| crystal | symmetry | method | result |
|---|---|---|---|
| Zr2Ti4Co3N3 | C2/c, monoclinic | r2SCAN | mean Bader charge on zirconium atoms 1.62 e; mean Bader charge on titanium atoms 1.48 e; mean Bader charge on cobalt atoms -1.21 e; mean Bader charge on nitrogen atoms -1.84 e |
| SrMg2Zn4 | I4/mmm, tetragonal | r2SCAN | mean Bader charge on strontium atoms 1.31 e; mean Bader charge on magnesium atoms 1.47 e; mean Bader charge on zinc atoms -1.06 e |
| Te3Se | Cmmm, orthorhombic | r2SCAN+rVV10 | mean Bader charge on tellurium atoms 0.11 e; mean Bader charge on selenium atoms -0.33 e |
| ZrIn2 | Cmmm, orthorhombic | r2SCAN | mean Bader charge on zirconium atoms 1.09 e; mean Bader charge on indium atoms -0.54 e |
| CuZn5 | Pmma, orthorhombic | r2SCAN | mean Bader charge on copper atoms -0.16 e; mean Bader charge on zinc atoms 0.03 e |
| Ta3Ge2 | P4/mbm, tetragonal | r2SCAN | mean Bader charge on tantalum atoms 0.81 e; mean Bader charge on germanium atoms -1.21 e |
| Ca2MnFeO5 | Pnma | r2SCAN+U | mean Bader charge on calcium atoms 1.59 e; mean Bader charge on manganese atoms 1.82 e; mean Bader charge on iron atoms 1.74 e; mean Bader charge on oxygen atoms -1.35 e |
| Y7RuI12 | R-3 | r2SCAN+rVV10 | mean Bader charge on yttrium atoms 1.70 e; mean Bader charge on ruthenium atoms -3.19 e; mean Bader charge on iodine atoms -0.73 e |
| Ca5Al5Sn | P-6m2, hexagonal | r2SCAN | mean Bader charge on calcium atoms 1.29 e; mean Bader charge on aluminum atoms -0.82 e; mean Bader charge on tin atoms -2.34 e |
| Ca8Ni2Zn | Cm | r2SCAN | mean Bader charge on calcium atoms 1.08 e; mean Bader charge on nickel atoms -3.10 e; mean Bader charge on zinc atoms -2.41 e |
| C14H15ClHg2I2N2OS | P-1, triclinic | r2SCAN+rVV10 | mean Bader charge on iodine atoms -0.38 e; mean Bader charge on chlorine atoms -0.55 e |
| RbAcCr2O8 | P-3m1, trigonal | r2SCAN | mean Bader charge on rubidium atoms 0.91 e; mean Bader charge on chromium atoms 2.21 e; mean Bader charge on actinium atoms 2.43 e; mean Bader charge on oxygen atoms -0.97 e |
| CaAl2O4 | P21/m, monoclinic | r2SCAN | mean Bader charge on calcium atoms 1.59 e; mean Bader charge on aluminum atoms 2.58 e; mean Bader charge on oxygen atoms -1.69 e |
| Ca2PdSn | Amm2, orthorhombic | r2SCAN | mean Bader charge on calcium atoms 1.36 e; mean Bader charge on palladium atoms -1.50 e; mean Bader charge on tin atoms -1.22 e |
| Sc5Au2Ga2 | Cmce | r2SCAN | mean Bader charge on scandium atoms 1.55 e; mean Bader charge on gold atoms -1.99 e; mean Bader charge on gallium atoms -1.88 e |
| InGa4Al | C2/m | r2SCAN | mean Bader charge on indium atoms 0.24 e; mean Bader charge on gallium atoms -0.31 e; mean Bader charge on aluminum atoms 1.01 e |